crystal & case & functional & remark & ¹¹⁵In NMR quadrupolar coupling magnitude abs(C_Q), averaged over the 4 sites with 5 In–O bonds each [MHz] \\
\hline
amorphous In-Zn oxide (In:Zn = 1:1) & metal with a share of the trapped electrons at an O vacancy (charge 0) & LAK on r2SCAN geometries & such values missed their lab check, which had only other elements; a learned potential made the glass; some sites may ionize in a larger cell; some sites aren't minima in HSE06; some sites include a lasting rearrangement of the glass & 186 \\